First-principles data

Crystal & Symmetry & System & Method & Result \\
\hline
NbRuPb$_2$O$_6$ & P4/mbm, no. 127 & - & DFT (r2SCAN) & density of states within about 0.4 eV of the Fermi energy 0.254 states/eV per atom; spin polarization around the Fermi energy -76.11 %; largest on-site spin moment 0.847 Bohr magnetons \\
TaTiGeSi$_3$ & C222, no. 21 & -1.5% biaxial strain parallel to (010) & LDA+SOC & density of states within about 0.4 eV of the Fermi energy 0.294 states/eV per atom \\